W [Pm-3n], +2% uniaxial strain along [111], other dimensions held; OFR2 (remark: doubtful: the average over energy may be far from the value at the Fermi level itself, and can even change the other way); density of states within about 0.2 eV of the Fermi level: 0.355 states/eV per atom
TiIrRhAl [I-4m2], on the lattice of TiIrRhGa; r²SCAN; density of states within about 0.2 eV of the Fermi level: 0.243 states/eV per atom; mean Fermi velocity: 6.976 10⁵ m/s
Cr8Co [I4/mmm], +2.4% uniaxial strain along [100]; PBEsol; density of states within about 0.2 eV of the Fermi level: 0.995 states/eV per atom; spin polarisation near the Fermi level: 14.25 %; largest spin moment on one atom: 1.328 μB; energy relative to the unstrained cell: 6.636 meV/atom; uniaxial stress, positive in tension: 7.828 GPa
PdPbS4 [P2/m], on the lattice of PdSnS4; LDA (remark: doubtful: it relaxed to a cell whose proportions differ from the given one's by over 8%); density of states within about 0.2 eV of the Fermi level: 0.304 states/eV per atom
MoP₂ [Cmc2₁], at 6 GPa; PBEsol; density of states within about 0.2 eV of the Fermi level: 0.159 states/eV per atom
NaLi₂WO₄ [I-42m]; MN15-L; density of states within about 0.2 eV of the Fermi level: 0.482 states/eV per atom
B2 IrAl [Pm-3m], (111) plane strained biaxially by +1.5%, remaining dimensions unchanged; GW (G0W0@PBE); density of states within about 0.2 eV of the Fermi level: 0.254 states/eV per atom
ScCu2Si2 [I4/mmm], at 16 GPa; PBEsol+SOC; density of states within about 0.2 eV of the Fermi level: 0.224 states/eV per atom
Mg2AlO4 [I4/mmm]; PBEsol; density of states within about 0.2 eV of the Fermi level: 0.585 states/eV per atom
RuNi2Al3 [P-3m1], -0.75% biaxial strain in the (11-20) plane; PBEsol; density of states within about 0.2 eV of the Fermi level: 0.503 states/eV per atom; energy relative to the unstrained cell: 1.493 meV/atom; mean in-plane stress, positive in tension: -2.704 GPa
SnAl2C [R-3m], on the lattice of GaAl2C; HSE06; density of states within about 0.2 eV of the Fermi level: 0.205 states/eV per atom; mean Fermi velocity: 11.29 10⁵ m/s
Ir₂Ni [P-3m1], -1.5% biaxial strain parallel to (11-20); PBEsol; density of states within about 0.2 eV of the Fermi level: 1.248 states/eV per atom; mean Fermi velocity: 4.063 10⁵ m/s; energy relative to the unstrained cell: 12.59 meV/atom; mean in-plane stress, positive in tension: -10.45 GPa